crystal	space group	case	functional	remark	result	expt.
wurtzite BP	-	-	HSE06@PBE	-	theoretical band-gap energy 1.67 eV	BP (zinc blende, F-43m): band gap = 2.0 eV
ordered MgSn0.5Si0.5N2	No. 5	neutral antisite magnesium on the silicon sublattice, supercell of 32 atoms	DFT-PBEsol	-	average outward relaxation of the first-neighbor shell around the defect 0.261 angstrom; largest displacement of a host atom 0.318 angstrom	-
SiGeO4	Cmmm	neutral Si-on-Ge antisite, under -2.25% of biaxial strain in the (001) plane ({001} on the underlying tetragonal axes), 24-atom cell	HSE06@PBE	-	theoretical largest eigenvalue gap in the neighborhood of the Fermi level 5.447 eV; theoretical energy separation between the highest filled and lowest empty states 5.447 eV	-
HfGeSi4N8	I-4	-	PET-MAD-S 1.6 (machine-learned potential)	doubtful: the cell is unstable against strain in DFT	G_Hill 87.53 GPa; Young's modulus (Voigt–Reuss–Hill average) 232.7 GPa; Poisson's ratio from the Hill-averaged bulk and shear moduli 0.329; longitudinal sound velocity vl (polycrystalline) 8.074 km s⁻¹; polycrystalline transverse sound velocity 4.072 km s⁻¹; Debye temperature from elastic constants 617.2 K	-
HfTiNbN3	No. 5	phosphorus on the nitrogen site (site 2 of 3), 1 out of 15	DFT-r2SCAN	-	average DOS within approximately ±0.4 eV of the Fermi level 0.370 states/eV per atom	-
SnSi9	Cm	neutral Sn-on-Si antisite (site 1 of 9), 30-atom cell, Si-rich	r2SCAN+rVV10	-	formation enthalpy -0.31 eV	-
BiSbTe3	No. 160	two-dimensional structure, 1L nanosheet	PBE+D3	-	E_vac − E_CBM 4.38 eV	-
AlN(10-10) surface	-	t_film = 13.5 Å	MEAM (force field)	-	γ_surf 1.61 J/m²	-
NbMo2	P-3m1	(10-10) surface, 7.9 Å film	DFT-PBE	doubtful: the cells may differ in a second way, such as a distortion that only some of them made, so their differences needn't come from the stated change	work function 4.19 eV	-
Ir4Pt(110) surface	No. 87	t_film = 12.9 Å	DFT (LDA)	-	work function 5.47 eV	-
Pd4Se(001) surface	No. 114	t_film = 5.6 Å	DFT (LDA)	-	work function 5.20 eV	-
Fe2CoNi2	I4mm	(110) surface, 5.2 Å film	DFT-PBEsol	-	average DOS within approximately ±0.2 eV of the Fermi level 1.087 states/eV per atom; spin polarization near the Fermi level -69.30 %; max. atomic spin moment ms 2.942 Bohr magnetons	-
ordered Ga0.5Al0.5Sb	No. 8	neutral antisite aluminum on the gallium sublattice (site 1 of 3), supercell of 36 atoms	DFT-PBE	-	theoretical largest eigenvalue gap in the neighborhood of the Fermi level 0.508 eV; theoretical energy separation between the highest filled and lowest empty states 0.508 eV	-
MnTe	No. 36	neutral interstitial nitrogen atom, supercell of 32 atoms	DFT-r2SCAN	-	net spin magnetization integrated over the cell 1 Bohr magnetons; max. atomic spin moment ms 4.297 Bohr magnetons	-
orthorhombic perovskite ScAlO3	-	arsenic on the oxygen site (site 1 of 2), 4.17% As doping	DFT-PBE	-	max. atomic spin moment ms 0.302 Bohr magnetons	-
Ba4SnPb3S8	P1	-	DFT-PBE	-	theoretical band-gap energy 1.25 eV	-
Mg2VBr6	No. 162	-	DFT-HSE06	-	theoretical largest eigenvalue gap in the neighborhood of the Fermi level 3.777 eV; theoretical energy separation between the highest filled and lowest empty states 3.777 eV; max. atomic spin moment ms 2.680 Bohr magnetons	-
Sr2PbO4-type Cd2SnO4(010) surface	-	t_film = 10.0 Å	DFT (LDA)	doubtful: it includes the strain energy of another functional's geometry	γ_surf 1.09 J/m²	-
Ga2Ge2O7(001) surface	No. 15	t_film = 9.3 Å	SCAN	-	E_vac − E_CBM 4.54 eV	-
Tl3InS4	No. 97	-	DFT-PBEsol	-	highest Γ-point phonon frequency of the simulation cell 295.2 1/cm	-
V2CB	No. 123	-	CHGNet 0.3.0 (machine-learned potential)	-	volume 9.4 Å³/atom	-
WNbSi4	-	thin film exposing the (001) face, roughly 12 Å in thickness, outermost Si sites occupied by Ge	WC	-	theoretical band-gap energy 0.00 eV	-
GeBiSbTe4	No. 160	two-dimensional structure, 1L nanosheet	rev-vdW-DF2	-	average nearest-neighbor distance ⟨dNN⟩ 2.999 angstrom; out-of-plane distance between the outermost atoms 11.23 angstrom; a 4.271 angstrom	-
Li2TaSbO6(11-20) surface	No. 148	t_film = 5.2 Å	PW91	doubtful: it includes the strain energy of another functional's geometry	γ_surf 0.94 J/m²	-
alpha-GeTe(11-20) surface	-	t_film = 10.4 Å	rSCAN	doubtful: it includes the strain energy of another functional's geometry	γ_surf 0.29 J/m²	-
Si2CO6	C2	N substituting for C, 1 in 4	DFT (LDA)	-	max. atomic spin moment ms 0.222 Bohr magnetons	-
IrPdGe2	Pmc21	(010) surface, 6.2 Å film	DFT-PBEsol	-	theoretical band-gap energy 0.00 eV	-
Sb2SeSTe	No. 6	-	PBE+D3(BJ)	-	hole effective mass mh* harmonically averaged over directions 0.201 mₑ; enthalpy of mixing ΔH_mix from the R3m end members Sb2Se2Te and Sb2S2Te 4.461 meV per atom	-
lonsdaleite (C)	No. 194	(10-10)-oriented surface, H-terminated 4.3 Å slab	HSEsol	-	theoretical lowest direct bandgap 3.422 eV	bulk C (diamond, Fd-3m): smallest direct gap = 7.3 eV (Γ25'v to Γ15c)
BiSbSeTe2	P21/m	sheet, 3 layers	HSE06@PBE	-	ionization energy 5.04 eV	-
ordered Sn0.5Ge0.5S0.5Te0.5(11-20) surface	No. 160	t_film = 8.3 Å	r2SCAN+rVV10	-	E_vac − E_CBM 4.02 eV	-
NaNO2	Imm2	F substituting for O, 1 in 16	DFT-PBEsol	-	net spin magnetization integrated over the cell 1 Bohr magnetons; max. atomic spin moment ms 0.458 Bohr magnetons	-